Computed values

With r2SCAN, we obtain for Y3NiPt2In3 in P-62m an average Y Bader charge of 1.72 e, an average Ni Bader charge of -0.87 e, an average Pt Bader charge of -1.89 e and an average In Bader charge of -0.17 e.
With r2SCAN+rVV10, we obtain for monoclinic Rb₆InP₃S₁₄ in C2/c an effective mass of electrons at an angle of 2° to the crystallographic c axis of 3.9 mₑ, a CB effective mass me* at 2° from the a* direction of 10 mₑ and an electron effective mass me* along the b direction of 12 mₑ.
Calculations on chalcopyrite-type AgFeS₂ with r2SCAN yield a shear modulus of 16.2 GPa, an elastic modulus of 44.9 GPa, a Poisson ratio of 0.39, a mass density of 4.55 g/cm^3, a bulk modulus (K) of 66.0 GPa and an A^U of 0.40. In experiments on AgFeS2 (I-42d), the density is 4.53 g/cm³ (chalcopyrite).
With r2SCAN, we obtain for Ag5AuZn4 in C2/m a real dielectric function ε1(633 nm) of -20 and an ε2 at 633 nm of 17.
Calculations on KMgMoCl6 in P-31c with r2SCAN+U+rVV10 yield an E_hull of 3 meV per atom and a mass density of 2.54 g/cm^3.
With r2SCAN, we obtain for tetragonal Sc₂MgAu₂Zn₂Al in P4̄m2 a real dielectric function ε1(633 nm) of -5.0 and an ε2 at 633 nm of 14.
Calculations on orthorhombic Ta₃FeN in Cmcm with r2SCAN yield a largest local spin moment inside an integration sphere of 1.73 μB.
With r2SCAN+U, we obtain for monoclinic NiMnO₂F₂ in P2/c an elastic constant C44 of 71.8 GPa, an elastic constant C55 of 86.4 GPa, an elastic constant C66 of 95.9 GPa, an elastic constant C15 of 3.5 GPa, an elastic constant C25 of 8.7 GPa and an elastic constant C35 of 8.2 GPa.